| Formula | Symmetry | System | Functional | Remark | Result |
|---|---|---|---|---|---|
| monoclinic HfO2 | P21/c | Sn on Hf's site next to W on Hf's site, in its lowest form at each charge | HSE06 | the supercell may bias an open shell's anisotropy; not checked against measurements | change in formation energy at a hydrostatic volume change of -1.5% (charge +1, Fermi level at the valence band top) -81 meV; change in formation energy at a hydrostatic volume change of +1.5% (charge +1, Fermi level at the valence band top) 64 meV; change in formation energy at -2% biaxial strain in the (001) plane (charge +1, Fermi level at the valence band top) -409 meV; change in formation energy at +2% biaxial strain in the (001) plane (charge +1, Fermi level at the valence band top) 276 meV; change in formation energy at -1% strain under uniaxial stress along [100] (charge +1, Fermi level at the valence band top) -57 meV; change in formation energy at +1% strain under uniaxial stress along [100] (charge +1, Fermi level at the valence band top) 56 meV |
| wurtzite aluminum nitride | P6$_3$mc, no. 186 | Hf on the Al site paired with S on the N site, in its lowest form at each charge | HSE06 | not checked against measurements | change in formation energy at a hydrostatic volume change of -1.5% (charge +1, Fermi level at the valence band top) 414 meV; change in formation energy at a hydrostatic volume change of +1.5% (charge +1, Fermi level at the valence band top) -401 meV; change in formation energy at -2% biaxial strain in the (001) plane (charge +1, Fermi level at the valence band top) 795 meV; change in formation energy at +2% biaxial strain in the (001) plane (charge +1, Fermi level at the valence band top) -744 meV; change in formation energy at -1% strain under uniaxial stress along [100] in the most favourable orientation (charge +1, Fermi level at the valence band top) 116 meV; change in formation energy at +1% strain under uniaxial stress along [100] in the most favourable orientation (charge +1, Fermi level at the valence band top) -156 meV |
| hexagonal gallium nitride | - | Cd on the Ga site paired with a F interstitial defect, in its lowest form at each charge | HSE06 | the spin is unsure; not checked against measurements | change in formation energy at a hydrostatic volume change of -1.5% (charge 0) 364 meV; change in formation energy at a hydrostatic volume change of +1.5% (charge 0) -354 meV; change in formation energy at -2% biaxial strain in the (001) plane (charge 0) 493 meV; change in formation energy at +2% biaxial strain in the (001) plane (charge 0) -529 meV; change in formation energy at -1% strain under uniaxial stress along [100] in the most favourable orientation (charge 0) 74 meV; change in formation energy at +1% strain under uniaxial stress along [100] in the most favourable orientation (charge 0) -96 meV |
| corundum (alumina) | - | Mg on the Al site paired with Zr on the Al site, in its lowest form at each charge | HSE06 | not checked against measurements | change in formation energy at a hydrostatic volume change of -1.5% (charge 0) 350 meV; change in formation energy at a hydrostatic volume change of +1.5% (charge 0) -343 meV; change in formation energy at -2% biaxial strain in the (001) plane (charge 0) 798 meV; change in formation energy at +2% biaxial strain in the (001) plane (charge 0) -773 meV; change in formation energy at -1% strain under uniaxial stress along [100] in the most favourable orientation (charge 0) 126 meV; change in formation energy at +1% strain under uniaxial stress along [100] in the most favourable orientation (charge 0) -149 meV |